DFT results

At the r²SCAN level, V3GaC2 (P6_3/mmc, No. 194) shows an absorption cross section per unit volume of a small sphere in water from 400 to 700 nm of 11 μm²/μm³ and an absorption cross section per unit volume of a small sphere in water from 700 to 1350 nm of 4.6 μm²/μm³.
At the r²SCAN level, Nb2Cr (I4/mmm, No. 139) shows an absorption cross section per unit volume of a small sphere in water from 400 to 700 nm of 9.5 μm²/μm³ and an absorption cross section per unit volume of a small sphere in water from 700 to 1350 nm of 3.9 μm²/μm³.
According to r2SCAN+U, Rb2Nb6VCl18 (R-3) has an elastic shear modulus of 19.7 GPa, an E of 48.2 GPa, a ν of 0.23, a volumetric mass density of 3.75 g/cc, a bulk modulus of 28.9 GPa and a universal anisotropy factor AU of 0.26.
At the r2SCAN+U+rVV10 level, NiBrCl (Pmn2_1, No. 31) shows a magnetic moment per atom of 0.00 μB/atom.
At the r²SCAN level, Ni3Zn2P (R-3m, No. 166) shows a N_3d(EF) of Ni in states/(eV·Ni atom) of 0.67, a N_3d(EF) of Zn in states/(eV·Zn atom) of 0.007 and a N_3p(EF) of P in states/(eV·P atom) of 0.38.
At the r²SCAN level, CaB6 (Pm-3m) shows a 11 component of the elastic stiffness tensor in Voigt notation of 454 GPa, a 12 component of the elastic stiffness tensor in Voigt notation of 6.0 GPa and a 44 component of the elastic stiffness tensor in Voigt notation of 46.1 GPa.
At the r2SCAN+U level, Zn2Fe3CrO8 (R-3m, No. 166) shows a band gap pressure coefficient of -8.2 meV/GPa, a calculated band gap volume deformation potential of 1.53 eV, a calculated slope of the minimum direct gap vs. ln(V/V0) of 1.23 eV, a d ln μ/d ln V of the magnetic moment μ of 0.09 and a bulk modulus of 188 GPa.
According to r²SCAN, La2Cu2Ga (Cmmm, No. 65) has a calculated band gap of 0.00 eV.
At the r²SCAN level, MoIr2Al8 (Immm, No. 71) shows an elastic shear modulus of 104 GPa, an E of 256 GPa, a ν of 0.23, a volumetric mass density of 6.97 g/cc, a bulk modulus of 159 GPa and a universal anisotropy factor AU of 0.14.
At the HSE level, Cs2Ni3RhF12 (R-3m, No. 166) shows a calculated band gap of 0.00 eV.
According to r²SCAN, Np2N3 (Ia-3) has a N_6d(EF) of Np in states/(eV·Np atom) of 0.063, a N_5f(EF) of Np in states/(eV·Np atom) of 0.62 and a N_2p(EF) of N in states/(eV·N atom) of 0.042.
At the r²SCAN level, MnRuSi2 (P4/mmm, No. 123) shows an absorption cross section per unit volume of a small sphere in water from 400 to 700 nm of 11 μm²/μm³ and an absorption cross section per unit volume of a small sphere in water from 700 to 1350 nm of 11 μm²/μm³.
According to r2SCAN+rVV10 shifted to the HSE06 gap, Na3Ce2YSe6 (C2/m, No. 12) has a n∞ of 2.15, an electronic part of the relative permittivity (εel) of 4.64, an optical constant n at 589 nm of 2.22, a double refraction at long wavelengths of 0.104, a birefringence Δn at 589 nm of 0.121 and an Abbe number Vd of 22.
At the r²SCAN level, Na2MgGeS4 (I-4, No. 82) shows a formation enthalpy of -1.15 eV/atom.
According to r²SCAN, Rb2CdPb (Cmcm, No. 63) has a me* along c of 0.35 m_0, a me* along a of 0.52 m_0 and a me* along b of 1.2 m_0.
At the r2SCAN+U level, BaWF7 (P2_1/c, No. 14) shows a K/G of 2.44, a longitudinal sound velocity vL of 2.62 km s⁻¹, a shear-wave speed cs of 1.35 km s⁻¹, a mean sound velocity vm of 1.51 km s⁻¹, a Debye temperature θD of 181 K and a minimum lattice thermal conductivity κ_min of 0.48 W m⁻¹ K⁻¹.